Simulation summary

formula; symmetry; case; theory; remark; magnetic moment [μB/atom]
VS2; Imma, orthorhombic; -; PBE+D3(BJ); -; 0.33
VNbS4; P-6m2; -; HSE06 hybrid DFT; -; 0.33
EuHfP2; R-3m; at 1.5 GPa; LDA+U; -; 1.72
MnLiS2; R-3m, rhombohedral; -2.25% isotropic strain within the (10-10) plane; r2SCAN meta-GGA; not the ground state; 1.00